Calculations on monoclinic As<sub>2</sub>Te<sub>3</sub> with r2SCAN+rVV10 yield an average on-site IFC (As) of 85 N/m and an average on-site IFC (Te) of 81 N/m.
With r2SCAN+rVV10, we obtain for orthorhombic IOF<sub>3</sub> in P2<sub>1</sub>2<sub>1</sub>2<sub>1</sub> an average on-site IFC (I) of 608 N/m, an average on-site IFC (O) of 235 N/m and an average on-site IFC (F) of 128 N/m.
With DFT-r2SCAN, we obtain for Ba2B2O5 in P-1 an average on-site IFC (Ba) of 103 N/m, an average on-site IFC (B) of 609 N/m and an average on-site IFC (O) of 313 N/m.
Calculations on monoclinic Ba<sub>8</sub>V<sub>7</sub>O<sub>22</sub> in C2/m with r2SCAN+U yield an average on-site IFC (Ba) of 94 N/m, an average on-site IFC (V) of 525 N/m and an average on-site IFC (O) of 185 N/m.
With DFT-r2SCAN, we obtain for tetragonal HfZrON<sub>2</sub> in I4mm an average on-site IFC (Hf) of 428 N/m, an average on-site IFC (Zr) of 403 N/m, an average on-site IFC (O) of 209 N/m and an average on-site IFC (N) of 262 N/m.
With r2SCAN+rVV10, we obtain for rhombohedral ordered SrSe<sub>0.5</sub>S<sub>0.5</sub> in R-3m an average on-site IFC (Sr) of 82 N/m, an average on-site IFC (Se) of 81 N/m and an average on-site IFC (S) of 76 N/m.
Calculations on monoclinic Ba<sub>3</sub>Mo<sub>2</sub>O<sub>8</sub> in C2 with r2SCAN+U yield an average on-site IFC (Ba) of 89 N/m, an average on-site IFC (Mo) of 640 N/m and an average on-site IFC (O) of 190 N/m.
With DFT-r2SCAN, we obtain for OsSb2 in Pnnm an average on-site IFC (Os) of 257 N/m and an average on-site IFC (Sb) of 202 N/m.
With DFT-r2SCAN, we obtain for monoclinic NaSH in P2<sub>1</sub>/m an average on-site IFC (Na) of 29 N/m, an average on-site IFC (H) of 141 N/m and an average on-site IFC (S) of 171 N/m.
Calculations on cubic Cu<sub>6</sub>ZrWS<sub>8</sub> in F-43m with DFT-r2SCAN yield an average on-site IFC (Cu) of 75 N/m, an average on-site IFC (Zr) of 378 N/m, an average on-site IFC (W) of 482 N/m and an average on-site IFC (S) of 156 N/m.
With DFT-r2SCAN, we obtain for hexagonal LuInO<sub>3</sub> in P6<sub>3</sub>cm an average on-site IFC (Lu) of 207 N/m, an average on-site IFC (In) of 312 N/m and an average on-site IFC (O) of 186 N/m.
With DFT-r2SCAN, we obtain for cubic Tb<sub>4</sub>FeGa<sub>6</sub>Ge<sub>6</sub> in Im-3m an average on-site IFC (Tb) of 106 N/m, an average on-site IFC (Fe) of 91 N/m, an average on-site IFC (Ga) of 76 N/m and an average on-site IFC (Ge) of 92 N/m.
With DFT-r2SCAN, we obtain for KBiP2S6 in P21 an average on-site IFC (K) of 23 N/m, an average on-site IFC (Bi) of 81 N/m, an average on-site IFC (P) of 376 N/m and an average on-site IFC (S) of 143 N/m.
Calculations on tetragonal CoGaAlO<sub>4</sub> in P4<sub>1</sub>22 with r2SCAN+U yield an average on-site IFC (Co) of 212 N/m, an average on-site IFC (Ga) of 295 N/m, an average on-site IFC (Al) of 314 N/m and an average on-site IFC (O) of 253 N/m.
Calculations on orthorhombic LaNi<sub>2</sub>In in Pmma with DFT-r2SCAN yield an average on-site IFC (La) of 92 N/m, an average on-site IFC (Ni) of 87 N/m and an average on-site IFC (In) of 95 N/m.
With DFT-r2SCAN, we obtain for trigonal CaCu<sub>2</sub>F<sub>9</sub> in P321 an average on-site IFC (Ca) of 120 N/m, an average on-site IFC (Cu) of 439 N/m and an average on-site IFC (F) of 112 N/m.
With DFT-r2SCAN, we obtain for monoclinic Ag<sub>2</sub>MnS<sub>3</sub> in Cc an average on-site IFC (Ag) of 55 N/m, an average on-site IFC (Mn) of 173 N/m and an average on-site IFC (S) of 101 N/m.
With DFT-r2SCAN, we obtain for monoclinic SrAg<sub>2</sub>SnF<sub>8</sub> in P2/m an average on-site IFC (Ag) of 57 N/m, an average on-site IFC (Sr) of 102 N/m, an average on-site IFC (Sn) of 519 N/m and an average on-site IFC (F) of 108 N/m.
With DFT-r2SCAN, we obtain for aragonite-type PrBO<sub>3</sub> an average on-site IFC (Pr) of 193 N/m, an average on-site IFC (B) of 646 N/m and an average on-site IFC (O) of 311 N/m.
With r2SCAN+U, we obtain for orthorhombic TbVO<sub>3</sub> in Pnma an average on-site IFC (Tb) of 224 N/m, an average on-site IFC (V) of 333 N/m and an average on-site IFC (O) of 197 N/m.
Calculations on trigonal Pb<sub>3</sub>Mg<sub>3</sub>(TeO<sub>6</sub>)(PO<sub>4</sub>)<sub>2</sub> in P321 with DFT-r2SCAN yield an average on-site IFC (Pb) of 98 N/m, an average on-site IFC (Mg) of 206 N/m, an average on-site IFC (P) of 978 N/m, an average on-site IFC (Te) of 784 N/m and an average on-site IFC (O) of 283 N/m.
Calculations on orthorhombic Zr<sub>3</sub>NiO in Cmcm with DFT-r2SCAN yield an average on-site IFC (Zr) of 158 N/m, an average on-site IFC (Ni) of 84 N/m and an average on-site IFC (O) of 140 N/m.
With DFT-r2SCAN, we obtain for monoclinic ordered BeGeAs<sub>1.5</sub>P<sub>0.5</sub> in C2 an average on-site IFC (Be) of 135 N/m, an average on-site IFC (Ge) of 210 N/m, an average on-site IFC (As) of 189 N/m and an average on-site IFC (P) of 199 N/m.
With r2SCAN+rVV10, we obtain for triclinic Co(C<sub>2</sub>H<sub>8</sub>N<sub>2</sub>)(C<sub>2</sub>O<sub>4</sub>) in P-1 an average on-site IFC (N) of 757 N/m, an average on-site IFC (H) of 252 N/m, an average on-site IFC (Co) of 191 N/m, an average on-site IFC (C) of 847 N/m and an average on-site IFC (O) of 418 N/m.